Computed values

compound, case, method, remark, Ar kinetic energy after reflection [eV], percentage of initial kinetic energy retained by the reflected argon [%]
β-phase Si3N4(0001) with F at 6.0 per nm² and NH at 6.0 per nm², "one impact of a neutral 25 eV Ar atom, impinging normally, impact parameters 0.15 Å (H, 0.7 Å above the top) and 0.52 Å (N, 0.2 Å below the top), slab 0 K", PBEsol molecular dynamics, "not checked against measurements; one trajectory, not a mean", 2.18, 8.7
initially clean Si(100)-p(2×2) buckled-dimer surface with F at a coverage of 13.5 × 10¹⁴ cm⁻², "one impact of a neutral 15 eV Ar atom, impinging normally, impact parameters 0.72 Å (F, 1.0 Å above the top) and 1.81 Å (Si, 0.2 Å below the top), slab 0 K", RPBE molecular dynamics, "not checked against measurements; one trajectory, not a mean", 1.20, 8.0